Computed values

## ScHfAg (space group Pnma, orthorhombic), (001) surface, 12.0 Å film
r2SCAN results
mean distance to the nearest neighbour: 2.945 Å
distance between the film's outermost nuclei: 10.01 Å
shortest distance between two atoms: 2.915 Å

## HfZrCSi (space group P4/mmm, tetragonal), (110) surface, 5.0 Å film
r2SCAN results
mean distance to the nearest neighbour: 2.348 Å
distance between the film's outermost nuclei: 3.575 Å
shortest distance between two atoms: 2.125 Å

## Hf3Se2 (space group I4/mmm, tetragonal), sheet, 1 layer
r2SCAN+D3(BJ) results
mean distance to the nearest neighbour: 2.749 Å
height between the outermost atoms: 5.730 Å
lattice constant a: 3.533 Å

## MoZnInF6 (space group P312, trigonal), (11-20) surface, 5.5 Å film
HSE06 results
mean distance to the nearest neighbour: 1.997 Å
distance between the film's outermost nuclei: 4.889 Å
shortest distance between two atoms: 1.871 Å

## KMgSbCl6 (space group P312), (11-20) surface, 10.0 Å film
HSE06 results
mean distance to the nearest neighbour: 2.508 Å
distance between the film's outermost nuclei: 9.993 Å
shortest distance between two atoms: 2.290 Å

## Sc2RuSn (space group P4/mmm, tetragonal), (110) surface, 9.1 Å film
r2SCAN results
mean distance to the nearest neighbour: 2.798 Å
distance between the film's outermost nuclei: 7.260 Å
shortest distance between two atoms: 2.584 Å

## PtAg3 (space group C2/m, monoclinic), (010) surface, 8.5 Å film
r2SCAN results
mean distance to the nearest neighbour: 2.762 Å
distance between the film's outermost nuclei: 7.153 Å
shortest distance between two atoms: 2.648 Å

## Sr4Mg3Al (space group P4/mmm), (110) surface, 8.6 Å film
r2SCAN results
mean distance to the nearest neighbour: 3.477 Å
distance between the film's outermost nuclei: 5.877 Å
shortest distance between two atoms: 3.339 Å

## IrNiSn4 (space group P4/mmm, tetragonal), (101) surface, 10.9 Å film
r2SCAN results
mean distance to the nearest neighbour: 2.683 Å
distance between the film's outermost nuclei: 9.104 Å
shortest distance between two atoms: 2.641 Å

## YInGaN3, (100) film, about 11 Å thick (on the ordered crystal's own axes), with Sb for the outermost N
PBEsol results
mean distance to the nearest neighbour: 2.166 Å
height between the outermost atoms: 11.90 Å
distance from a replaced site to the nearest atom of the rest of the film: 2.671 Å

## Hf5Mn4Fe (space group P4/mmm, tetragonal), (101) surface, 12.2 Å film
r2SCAN results
mean distance to the nearest neighbour: 2.727 Å
distance between the film's outermost nuclei: 11.95 Å
shortest distance between two atoms: 2.534 Å

## HfZr2Ga2 (space group P4/mbm, tetragonal), (100) surface, 10.8 Å film
r2SCAN results
mean distance to the nearest neighbour: 2.711 Å
distance between the film's outermost nuclei: 9.548 Å
shortest distance between two atoms: 2.558 Å